First-principles data

amorphous indium-gallium oxide (1:2 In:Ga), Ga atom (bonded to 4 O; 3.79 Å from the defect) at interstitial H (charge -1; as H on metal; nearest metals In at 1.8 Å, Ga at 2.3 Å, Ga at 2.5 Å, In at 3.0 Å and In at 3.1 Å)
functional: r2SCAN
remark: such values missed their lab check; a learned potential made the glass; usually not the lowest form at this charge
C_Q(⁷¹Ga): -15.8 MHz
electric field gradient asymmetry parameter: 0.17

a-InGaZnO (In:Ga:Zn = 1:4:1), Ga atom (bonded to 5 O; 3.34 Å from the defect) at an O vacancy (charge 0; the missing O was bonded to 1 In and 2 Ga; nearest metals Ga at 1.8 Å, In at 1.8 Å, Ga at 2.6 Å, Ga at 3.3 Å and Ga at 3.3 Å)
functional: LAK on r²SCAN geometries
remark: such values missed their lab check; a learned potential made the glass
C_Q(⁷¹Ga): 3.9 MHz

amorphous Ga2O3 (a-Ga2O3), Ga atom (neighbours O at 1.83, 1.84 and 1.92 Å; H at 1.60 Å; nearest metal Ga at 3.06 Å; 1.6 Å from the defect) at an O vacancy holding two H (charge +2; as one H on metal and a hydroxyl; the missing O was bonded to 3 Ga; nearest metals Ga at 1.9 Å, Ga at 2.3 Å, Ga at 2.5 Å, Ga at 2.7 Å and Ga at 2.9 Å)
functional: LAK on r²SCAN geometries
remark: such values missed their lab check; a learned potential made the glass; the sign means little, as η is near 1
C_Q(⁷¹Ga): 22.4 MHz
electric field gradient asymmetry parameter: 0.96

amorphous indium-gallium oxide (1:5 In:Ga), Ga atom (bonded to 4 O; 3.25 Å from the defect) at interstitial H (charge -1; as H on metal; nearest metals Ga at 1.5 Å, Ga at 3.0 Å, Ga at 3.0 Å, Ga at 3.2 Å and Ga at 3.3 Å)
functional: LAK on r²SCAN geometries
remark: such values missed their lab check; a learned potential made the glass; usually not the lowest form at this charge
C_Q(⁷¹Ga): 13.0 MHz

amorphous gallium-zinc oxide (1:1 Ga:Zn), Ga atom (bonded to 4 O and 1 H; to 5 O without the defect; 2.02 Å from the defect) at an O vacancy holding one H (charge +1; as H on metal; the missing O was bonded to 1 Ga and 3 Zn; nearest metals Zn at 1.9 Å, Zn at 1.9 Å, Ga at 2.0 Å, Zn at 2.4 Å and Zn at 3.7 Å)
functional: r2SCAN
remark: such values missed their lab check; a learned potential made the glass
C_Q(⁷¹Ga): 28.6 MHz
electric field gradient asymmetry parameter: 0.22

amorphous gallium-zinc oxide (2:1 Ga:Zn), Ga atom (bonded to 5 O; 3.31 Å from the defect) at an O vacancy holding one H (charge -1; as H on metal; the missing O was bonded to 2 Ga and 1 Zn; nearest metals Ga at 1.4 Å, Zn at 1.8 Å, Ga at 2.2 Å, Ga at 3.1 Å and Ga at 3.2 Å)
functional: HSE06 on r²SCAN geometries
remark: such values missed their lab check; a learned potential made the glass; metals trap two of the electrons
C_Q(⁷¹Ga): -16.4 MHz

amorphous gallium-zinc oxide (5:1 Ga:Zn), Ga atom (bonded to 4 O; 3.85 Å from the defect) at an O vacancy with one H 2.0 Å away (charge -1; as H on metal; the missing O was bonded to 3 Ga; the metals nearest to the vacant site are Ga at 1.2 Å, Ga at 1.5 Å, Ga at 2.9 Å, Ga at 3.3 Å and Ga at 3.5 Å)
functional: LAK on r²SCAN geometries
remark: such values missed their lab check; a learned potential made the glass; metals trap two of the electrons; includes a lasting rearrangement of the glass
C_Q(⁷¹Ga): -12.6 MHz

amorphous In-Ga oxide (In:Ga = 2:1), Ga atom (with a share of the trapped electrons; neighbours O at 1.85, 1.85 and 1.88 Å; nearest metal In at 2.64 Å; 2.77 Å from the defect) at interstitial H (charge -1; as a hydroxyl; nearest metals In at 2.5 Å, In at 2.7 Å, In at 2.7 Å, In at 2.7 Å and In at 2.8 Å)
functional: r2SCAN
remark: such values missed their lab check; a learned potential made the glass; metals trap two of the electrons, and in HSE06 such forms are almost never as stable as charge +1; includes a lasting rearrangement of the glass
C_Q(⁷¹Ga): 8.3 MHz
electric field gradient asymmetry parameter: 0.56